Computed values

Q: What does r2SCAN meta-GGA give for CsK11Ga12H12 (C2/m) (close pair)?
A: The defect–defect interaction energy (negative if attractive) is -0.011 eV.

Q: What does r2SCAN meta-GGA give for Ni substituting for Pd in PdAg₅ (#65) (site fraction 1/6)?
A: The density of states within about 0.4 eV of the Fermi energy is 0.301 states/eV per atom.